Computed values

Al16Ir7Zr6 [Fm-3m] by r2SCAN (remark: metallic, and in good metals electrons carry most of the heat) -> ratio of bulk modulus to shear modulus 1.76, longitudinal wave velocity 5.99 km/s, transverse sound velocity 3.40 km/s, vm 3.78 km/s, Debye temp. 447 K, glass limit of κ_lat 1.1 W/m·K
CoSiF6·6H2O [P-1] by r2SCAN+U+rVV10 -> ratio of bulk modulus to shear modulus 1.53, longitudinal wave velocity 3.90 km/s, transverse sound velocity 2.30 km/s, vm 2.55 km/s, Debye temp. 370 K, glass limit of κ_lat 1.1 W/m·K
Ag2Se2Sr [P-3m1] by r2SCAN+rVV10 -> ratio of bulk modulus to shear modulus 3.00, longitudinal wave velocity 3.59 km/s, transverse sound velocity 1.72 km/s, vm 1.94 km/s, Debye temp. 199 K, glass limit of κ_lat 0.47 W/m·K
HfRh6Zn5 [Cmmm] by r2SCAN (remark: metallic, and in good metals electrons carry most of the heat) -> ratio of bulk modulus to shear modulus 2.40, longitudinal wave velocity 5.22 km/s, transverse sound velocity 2.70 km/s, vm 3.02 km/s, Debye temp. 374 K, glass limit of κ_lat 1.0 W/m·K
delafossite-type CuN2Nb by r2SCAN -> ratio of bulk modulus to shear modulus 3.40, longitudinal wave velocity 6.90 km/s, transverse sound velocity 3.17 km/s, vm 3.57 km/s, Debye temp. 460 K, glass limit of κ_lat 1.4 W/m·K
RhSeY2 [Cmcm] by r2SCAN (remark: metallic, and in good metals electrons carry most of the heat) -> ratio of bulk modulus to shear modulus 2.29, longitudinal wave velocity 4.57 km/s, transverse sound velocity 2.40 km/s, vm 2.68 km/s, Debye temp. 281 K, glass limit of κ_lat 0.65 W/m·K
Mg2P6Pd21 [Fm-3m] by r2SCAN (remark: metallic, and in good metals electrons carry most of the heat) -> ratio of bulk modulus to shear modulus 3.82, longitudinal wave velocity 4.89 km/s, transverse sound velocity 2.16 km/s, vm 2.43 km/s, Debye temp. 294 K, glass limit of κ_lat 0.85 W/m·K
Ni10Zr7 [Cmce] by r2SCAN (remark: metallic, and in good metals electrons carry most of the heat) -> ratio of bulk modulus to shear modulus 3.71, longitudinal wave velocity 5.20 km/s, transverse sound velocity 2.32 km/s, vm 2.61 km/s, Debye temp. 315 K, glass limit of κ_lat 0.90 W/m·K
ThCl4 [I41/amd] by r2SCAN+rVV10 -> ratio of bulk modulus to shear modulus 1.98, longitudinal wave velocity 3.84 km/s, transverse sound velocity 2.11 km/s, vm 2.35 km/s, Debye temp. 234 K, glass limit of κ_lat 0.50 W/m·K
FeRu2V [Fm-3m] by r2SCAN (remark: metallic, and in good metals electrons carry most of the heat) -> ratio of bulk modulus to shear modulus 2.04, longitudinal wave velocity 6.61 km/s, transverse sound velocity 3.60 km/s, vm 4.02 km/s, Debye temp. 505 K, glass limit of κ_lat 1.4 W/m·K
Mn3Ti3S8 [R-3m] by r2SCAN (remark: metallic, and in good metals electrons carry most of the heat) -> ratio of bulk modulus to shear modulus 2.70, longitudinal wave velocity 5.81 km/s, transverse sound velocity 2.89 km/s, vm 3.25 km/s, Debye temp. 361 K, glass limit of κ_lat 0.90 W/m·K
CsCl-type FH4N by r2SCAN+rVV10 -> ratio of bulk modulus to shear modulus 2.07, longitudinal wave velocity 7.19 km/s, transverse sound velocity 3.90 km/s, vm 4.35 km/s, Debye temp. 726 K, glass limit of κ_lat 2.6 W/m·K
Mo8Nb3V [Immm] by r2SCAN (remark: metallic, and in good metals electrons carry most of the heat) -> ratio of bulk modulus to shear modulus 2.35, longitudinal wave velocity 6.30 km/s, transverse sound velocity 3.28 km/s, vm 3.67 km/s, Debye temp. 434 K, glass limit of κ_lat 1.1 W/m·K
Ba3Cu2Ho2O10Pt [C2/m] by r2SCAN -> ratio of bulk modulus to shear modulus 2.10, longitudinal wave velocity 4.97 km/s, transverse sound velocity 2.68 km/s, vm 2.99 km/s, Debye temp. 367 K, glass limit of κ_lat 0.98 W/m·K
Ga2Ge2O7 [C2/m] by r2SCAN -> ratio of bulk modulus to shear modulus 3.14, longitudinal wave velocity 6.84 km/s, transverse sound velocity 3.23 km/s, vm 3.64 km/s, Debye temp. 484 K, glass limit of κ_lat 1.5 W/m·K
InSbS [C2/m] by r2SCAN+rVV10 -> ratio of bulk modulus to shear modulus 1.74, longitudinal wave velocity 2.62 km/s, transverse sound velocity 1.50 km/s, vm 1.66 km/s, Debye temp. 160 K, glass limit of κ_lat 0.33 W/m·K
O4RuSb [P21/c] by r2SCAN -> ratio of bulk modulus to shear modulus 2.22, longitudinal wave velocity 7.20 km/s, transverse sound velocity 3.82 km/s, vm 4.27 km/s, Debye temp. 567 K, glass limit of κ_lat 1.6 W/m·K
Cu4Zn3Al2 [P-3m1] by r2SCAN (remark: metallic, and in good metals electrons carry most of the heat) -> ratio of bulk modulus to shear modulus 2.64, longitudinal wave velocity 5.21 km/s, transverse sound velocity 2.61 km/s, vm 2.93 km/s, Debye temp. 373 K, glass limit of κ_lat 1.1 W/m·K
Ba3Pt7Cu2 [R-3m] by r2SCAN (remark: metallic, and in good metals electrons carry most of the heat) -> ratio of bulk modulus to shear modulus 2.63, longitudinal wave velocity 3.74 km/s, transverse sound velocity 1.88 km/s, vm 2.11 km/s, Debye temp. 233 K, glass limit of κ_lat 0.57 W/m·K
Ga2Sn2Zn [P4/mbm] by r2SCAN (remark: metallic, and in good metals electrons carry most of the heat) -> ratio of bulk modulus to shear modulus 4.07, longitudinal wave velocity 3.33 km/s, transverse sound velocity 1.43 km/s, vm 1.62 km/s, Debye temp. 170 K, glass limit of κ_lat 0.43 W/m·K
Nb2SnZr [Cmcm] by r2SCAN (remark: metallic, and in good metals electrons carry most of the heat) -> ratio of bulk modulus to shear modulus 3.86, longitudinal wave velocity 4.83 km/s, transverse sound velocity 2.12 km/s, vm 2.39 km/s, Debye temp. 260 K, glass limit of κ_lat 0.67 W/m·K
C5H7AgO2 [P21/c] by r2SCAN+rVV10 -> ratio of bulk modulus to shear modulus 2.62, longitudinal wave velocity 3.38 km/s, transverse sound velocity 1.70 km/s, vm 1.91 km/s, Debye temp. 276 K, glass limit of κ_lat 0.89 W/m·K
SrY2Zn3 [P4/mmm] by r2SCAN (remark: metallic, and in good metals electrons carry most of the heat) -> ratio of bulk modulus to shear modulus 1.64, longitudinal wave velocity 4.16 km/s, transverse sound velocity 2.41 km/s, vm 2.68 km/s, Debye temp. 274 K, glass limit of κ_lat 0.59 W/m·K
CrMo4W3 [P4/mmm] by r2SCAN (remark: metallic, and in good metals electrons carry most of the heat) -> ratio of bulk modulus to shear modulus 1.99, longitudinal wave velocity 5.73 km/s, transverse sound velocity 3.14 km/s, vm 3.50 km/s, Debye temp. 420 K, glass limit of κ_lat 1.1 W/m·K
genthelvite (Be3O12SSi3Zn4) by r2SCAN -> ratio of bulk modulus to shear modulus 2.28, longitudinal wave velocity 7.60 km/s, transverse sound velocity 3.99 km/s, vm 4.47 km/s, Debye temp. 588 K, glass limit of κ_lat 1.7 W/m·K
C11H20N2O3 [P1] by r2SCAN+rVV10 -> ratio of bulk modulus to shear modulus 1.89, longitudinal wave velocity 4.35 km/s, transverse sound velocity 2.42 km/s, vm 2.70 km/s, Debye temp. 401 K, glass limit of κ_lat 1.3 W/m·K
AlIrSr [P4/nmm] by r2SCAN (remark: metallic, and in good metals electrons carry most of the heat) -> ratio of bulk modulus to shear modulus 2.01, longitudinal wave velocity 3.52 km/s, transverse sound velocity 1.93 km/s, vm 2.15 km/s, Debye temp. 226 K, glass limit of κ_lat 0.51 W/m·K
Ga3Hf2Zn [Cmmm] by r2SCAN (remark: metallic, and in good metals electrons carry most of the heat) -> ratio of bulk modulus to shear modulus 1.55, longitudinal wave velocity 4.60 km/s, transverse sound velocity 2.71 km/s, vm 3.00 km/s, Debye temp. 348 K, glass limit of κ_lat 0.84 W/m·K
BaF8Mn2Zn [P2/m] by r2SCAN+U -> ratio of bulk modulus to shear modulus 3.14, longitudinal wave velocity 4.15 km/s, transverse sound velocity 1.96 km/s, vm 2.21 km/s, Debye temp. 269 K, glass limit of κ_lat 0.76 W/m·K
Y3ScPd4 [Pmmm] by r2SCAN (remark: metallic, and in good metals electrons carry most of the heat) -> ratio of bulk modulus to shear modulus 2.84, longitudinal wave velocity 4.46 km/s, transverse sound velocity 2.18 km/s, vm 2.45 km/s, Debye temp. 266 K, glass limit of κ_lat 0.65 W/m·K
CaN3W [C2/m] by r2SCAN -> ratio of bulk modulus to shear modulus 2.89, longitudinal wave velocity 5.47 km/s, transverse sound velocity 2.66 km/s, vm 2.99 km/s, Debye temp. 366 K, glass limit of κ_lat 1.0 W/m·K
FeMn2O24P6Ti3 [R3] by r2SCAN+U -> ratio of bulk modulus to shear modulus 2.32, longitudinal wave velocity 7.86 km/s, transverse sound velocity 4.11 km/s, vm 4.60 km/s, Debye temp. 592 K, glass limit of κ_lat 1.7 W/m·K